DFT results

Crystal  Case  Functional  Remark  Result
AlMe2Cl adsorbed on Ge(100)-(2×1), with one H on each dimer atom  coverage 0.78 per nm², intact  RPA+rSE@PBEsol//r²SCAN+rVV10  not checked against measurements; counts from the monomer, though the vapour can be largely dimers  binding energy to the surface (negative if bound) -0.70 eV
the reaction SiHN(C(CH3)(NCH(CH3)2))(CH(CH3)2)* → iPr-amd* + SiH* on Si-terminated NiSi2(111)  iPr-amd: N,N'-diisopropylacetamidinate  optB88-vdW//rev-vdW-DF2  not checked against measurements  reaction energy for separately adsorbed reactants and products -0.10 eV
InGaZnO₄ (space group R3m) doped with 3.1×10²¹ cm⁻³ Y on 25% of the In sites  ordered uncharged dopants in a crystal with separate gallium and zinc layers, r2SCAN-optimized lattice of the undoped material, spin-orbit effects ignored  HSE06 on r²SCAN geometries  this method missed its lab check  calculated ΔE_g on doping (host-like band edges) 0.320 eV
one Ag atom on free-standing monolayer 1T-HfS2 with one S vacancy in the upper face  -  RPBE on r²SCAN+rVV10 geometries  the same calculation in r2SCAN+rVV10 missed its lab check  binding strength at the deepest site, measured from the isolated atom (positive if bound) 2.16 eV; energy of the transition state for crossing the sheet, with the free atom as zero 1.36 eV; energy at the most stable site relative to an adatom on the pristine sheet -1.47 eV; E_TS for penetration vs. adatom on the pristine sheet 2.05 eV
vacant O site in low-density amorphous InGaZnO₄ (mass density 5.24 g/cm³)  E_F at CBM, ½O₂ as reference state, 168-atom structure no. 3  DD-PBE0  a learned potential made the glass; not checked against measurements; corrected for the glass's own relaxation  combined formation (lowest) and long-range migration energy, E_f + E_b, in the +2 charge state 4.81 eV
amorphous mixed oxide of indium, gallium and zinc in the atomic proportions 4:2:3  O atom (neighbours Ga at 1.92 Å (which has 4 O), Zn at 1.96 Å (3 O), Zn at 2.00 Å (4 O), Zn at 2.13 Å (4 O); 2.62 Å from the defect) at an O vacancy holding one H (charge +1; as H on metal; the missing O was bonded to 2 In and 2 Zn; nearest metals In at 2.0 Å, Zn at 2.2 Å, In at 2.3 Å, Zn at 2.6 Å and In at 3.4 Å)  DFT-r2SCAN  not checked against measurements; a learned potential made the glass; without the cell's charged background, about 0.2 eV higher per unit of positive charge; with the core hole its sign may differ  initial-state contribution to the O 1s binding energy shift from the average over O atoms in the defect-free film 0.54 eV; ΔE_B(O 1s, initial state) with respect to the same site in the defect-free cell 0.41 eV
phenol adsorbed on Ru(0001), with a quarter layer of O in hcp hollows (2×2)  coverage 0.99 per nm², intact  r²SCAN+rVV10  -  shortest interfacial C-Ru bond, adsorbate C to substrate Ru 2.20 Å; H-bond distance (shortest), adsorbate O-H donor, H···O acceptor 1.87 Å; largest change in carbon-carbon bond length on adsorption 0.055 Å; largest-magnitude change in C-O bond length on adsorption (signed) -0.015 Å; largest-magnitude change in O-H bond length on adsorption (signed) 0.012 Å
Ir(111) with subsurface interstitial H  hydrogen overlayer of 10.3 atoms/nm² (6 per cell), most loosely bound atom at its most stable interstitial site within a depth of 2.15 Å, others left adsorbed  rev-vdW-DF2  metastable, as a structure with another adatom moved lies lower  H height above the topmost atoms of the clean surface -1.22 Å; minimum H–Ir interatomic distance 1.66 Å; distance d_H–H to the nearest neighbouring H of the overlayer 2.85 Å; QTAIM charge of H -0.04 e